Calculated properties

When a surface Y atom (bonded to 5 O, and to O of the adsorbate; 1.5 Å below the adsorbate-free surface's top heavy atom; one of 2 alike) beside reacted acetic acid (split into C2H3O2 (on Y) and H (on O)) on hydroxylated (111)-oriented slab of bixbyite Y2O3 with 3.1 bridged OH groups per nm² (adsorbate coverage of 0.52 per nm²) is calculated with r2SCAN ΔSCF on r2SCAN+rVV10 geometries (remark: its lab check passed, but had no case like this; its calibration, in a metal, may not carry over; other products may be lower; less sure for a transition metal in a compound), the Y 3d5/2 BE (vs. E_vac of the adsorbate-free surface, one-point calibration to experiment) is 160.49 eV.